| crystal | symmetry | system | method | remark | substitution energy [eV] |
|---|---|---|---|---|---|
| wurtzite ZnO | - | Mo on the Zn site, 1/18 substitution | DFT-r2SCAN | - | 3.27 |
| Hf2TiCN2 | No. 164 | Nb on the Hf site, 1/8 substitution | DFT-PBEsol | - | 1.07 |
| ScZrN | No. 156 | O on the N site, 1/9 substitution | SevenNet-0 (machine-learned potential) | doubtful: it relaxed to a cell whose proportions differ from the given one's by over 8% | -1.68 |
| TiNbSn4 | I4/mcm | Mo substituting for Nb, 1 in 4 | DFT-r2SCAN | - | 0.21 |
| Chevrel-phase Mo3Te4 | - | Ta on the Mo site, 1/12 substitution | PET-OMat-S (machine-learned potential) | - | 0.09 |
| AlB2-type VB2 | P6/mmm | Ga substituting for B, 1 in 16 | DFT-r2SCAN | - | 4.29 |
| NbPdSi | Pnma | Ni substituting for Pd, 1 in 8 | DFT-r2SCAN | - | 0.04 |
| MnGaGe | P4/nmm | Al substituting for Ga, 1 in 8 | DFT-PBEsol | - | -0.23 |
| ZnAl3 | C2/m | Ga substituting for Zn, 1 in 9 | DFT-PBEsol | - | -0.03 |
| Cs2IrClBr5 | No. 107 | Fe on the Ir site, 1/4 substitution | r2SCAN+rVV10 | - | -0.85 |
| Hf3GeO8 | No. 121 | Ga on the Ge site, 1/4 substitution | PET-OMat-S+D3(BJ) (machine-learned potential) | - | 0.91 |
| Mg9In2Sn | No. 123 | Ag on the Mg site (site 1 of 4), 1/36 substitution | DFT-HSE06 | - | 0.04 |